Computed values

When an F atom (in F3W; bonded to W) of the adsorbed product of the step WF4* → WF3* + F* (earlier: WF6 dissociates at its bond to F, then the fragment gives F to the face) on bare W(110) surface (adsorbed at a surface density of 0.88 × 10¹⁴ per cm²) is calculated with r2SCAN+rVV10 (remark: the product may have lower forms), the bond length F-W is 1.90 Å and the height above the adsorbate-free surface's top heavy atom is 3.9 Å.